Computed values

Task: estimate the optPBE-vdW result for Sr4In2Au6Sn7Ge (#121).
Answer: formation energy -0.49 eV per atom

Task: estimate the HSE06+D3(BJ) result for a mercury atom occupying a gallium lattice site (Hg_Ga) (site 2 of 3) in In3Ga3SeTe5 (#8) (substitution level 1/9).
Answer: computed widest gap near the Fermi level 0.761 eV and computed gap between filled and empty levels 0.000 eV

Task: estimate the r2SCAN result for neutral vanadium on the tungsten site in V3W (#225) (32-atom cell, W-rich growth conditions).
Answer: formation energy 0.23 eV

Task: estimate the vdW-DF2 result for a (110) slab of W6Ag (approximately 8 Å thick, {521} in cubic notation).
Answer: work function 4.44 eV

Q: What does r2SCAN give for a (100)-oriented ordered Cd0.5Zn0.5Se surface (#31) (thickness t = 4.1 Å)?
A: The ionization potential is 6.20 eV.

Q: What does r2SCAN+rVV10 give for neutral nickel on the germanium site (Ni_Ge) in SrNi2Ge (#194) (32 atoms/cell)?
A: The density of states within about 0.4 eV of the Fermi level is 0.604 states/eV per atom.

Task: estimate the PBEsol+DMFT result for half-Heusler MnPtSn (#216).
Answer: largest lasting moment of a d shell in the paramagnet 3.903 μB and largest instantaneous moment of a d shell 4.005 μB

Q: What does PBEsol give for HfMoNi6 (#187)?
A: The density of states within about 0.4 eV of the Fermi level is 0.725 states/eV per atom.